Computed values

Crystal  Case  Functional  Remark  Log10 of the lowest-barrier hop's rate per second (charge -1, Cl moves to another place, at 100 °C)  Log10 of the lowest-barrier hop's rate per second (charge -1, Cl moves to another place, at 250 °C)  Log10 of the lowest-barrier hop's rate per second (charge -1, Cl moves to another place, at 400 °C)
Cl interstitial in 1:3:2 (In:Ga:Zn) amorphous In-Ga-Zn oxide  per-site values, averaged  HSE06 (relaxed in HSE06) + transition-state theory with r2SCAN prefactors  a learned potential made the glass; not checked against measurements; a lower hop is often missed; one hop doesn't show how mobile it is  -5.3  -0.1  2.8